Simulation summary

Within r²SCAN+D3(BJ), tetragonal Cu$_{15}$Al$_{4}$ intermetallic [P4/mmm] is found to have a DOS within ~0.4 eV of E$_{F}$ of 0.284 states/eV per atom.
Within DFT (PBEsol), V$_{As}$[0] in tetragonal strontium cobalt arsenide (SrCo$_{2}$As$_{2}$) [I4/mmm] (supercell size: 25 atoms) is found to have a DOS within ~0.4 eV of E$_{F}$ of 0.799 states/eV per atom, a spin polarisation of the electronic states near the Fermi level of 5.35 %, a M$_{tot}$ per cell of 1.135 μB and a maximum site-projected spin moment of 0.204 μB.
A neutral Tl vacancy in YbTlSSe [R3m] (28-atom cell) was studied in r2SCAN meta-GGA, where its DOS within ~0.4 eV of E$_{F}$ equals 1.378 states/eV per atom.
Within DFT-LDA, As substituting for Te in MnTe [P63/mmc] (1 in 16) is found to have a DOS within ~0.4 eV of E$_{F}$ of 1.146 states/eV per atom, a spin polarisation of the electronic states near the Fermi level of -36.73 % and a maximum site-projected spin moment of 2.637 μB.
Ta$_{i}$[0] in hexagonal molybdenum tantalum sulfide (MoTaS$_{4}$) [P$\bar{6}$m2] (supercell size: 24 atoms) was studied in DFT (PBEsol) (remark: doubtful: the average over energy may be far from the value at the Fermi level itself, and can even change the other way), where its DOS within ~0.4 eV of E$_{F}$ equals 0.276 states/eV per atom.
Sn$_{Al}$ (next to 6 Al and 6 Mn) in hexagonal vanadium manganese aluminum carbide (VMnAlC) [P$\bar{6}$m2] (with 25% tin) was studied in RPBE, where its DOS within ~0.4 eV of E$_{F}$ equals 0.763 states/eV per atom, its spin polarisation of the electronic states near the Fermi level equals 4.60 %, its M$_{tot}$ per cell equals 5.892 μB and its maximum site-projected spin moment equals 1.504 μB.
Within DFT (PBEsol), V$_{Ti}$[0] in monoclinic hafnium zirconium titanium nitride (Hf$_{2}$ZrTiN$_{4}$) [C2/m] (supercell size: 32 atoms) (remark: doubtful: it relaxed to a cell whose proportions differ from the given one's by over 8%) is found to have a DOS within ~0.4 eV of E$_{F}$ of 0.299 states/eV per atom.
Within DFT (PBE), cubic tantalum titanium carbide (Ta$_{3}$TiC$_{4}$) [Pm$\bar{3}$m] (remark: doubtful) is found to have a DOS within ~0.4 eV of E$_{F}$ of 0.333 states/eV per atom.
Within PBE+D3, orthorhombic Ag$_{11}$CuSn$_{4}$ intermetallic [Pmm2] is found to have a DOS within ~0.4 eV of E$_{F}$ of 0.256 states/eV per atom.
tetragonal HfZrAl$_{6}$ intermetallic [I4mm] was studied in DFT (PBEsol), where its DOS within ~0.4 eV of E$_{F}$ equals 0.275 states/eV per atom, its G$_{VRH}$ equals 87.39 GPa, its Young's modulus E in the Hill approximation equals 207.5 GPa, its c$_{11}$ equals 216.8 GPa, its c$_{12}$ equals 69.83 GPa and its c$_{13}$ equals 52.07 GPa.
ZrNb3Si2C6 [P3m1] was studied in DFT (PBE), where its DOS within ~0.4 eV of E$_{F}$ equals 0.292 states/eV per atom.
B$_{N}$ (next to 4 Nb and 2 Ti) in tetragonal TiNbCN [I$\bar{4}$m2] (with 12.5% boron) was studied in MS2, where its DOS within ~0.4 eV of E$_{F}$ equals 0.329 states/eV per atom.
Within revPBE, V$_{Al}$[0] in hexagonal Mg$_{7}$Al intermetallic [P$\bar{6}$m2] (supercell size: 48 atoms) is found to have a DOS within ~0.4 eV of E$_{F}$ of 0.403 states/eV per atom.
N$_{C}$[0] in trigonal TaNbCN [P3m1] (supercell size: 36 atoms) was studied in DFT (PBE), where its DOS within ~0.4 eV of E$_{F}$ equals 0.481 states/eV per atom.
Within DFT (PBE), Cd$_{Mg}$ in cubic CaMgNi$_{4}$ intermetallic [F$\bar{4}$3m] (1 in every 4 substituted) is found to have a DOS within ~0.4 eV of E$_{F}$ of 0.929 states/eV per atom.
Se$_{S}$ in 2H-TaS$_{2}$ [P6$_{3}$/mmc] (1 in every 16 substituted) was studied in optB88-vdW (remark: doubtful), where its DOS within ~0.4 eV of E$_{F}$ equals 0.609 states/eV per atom.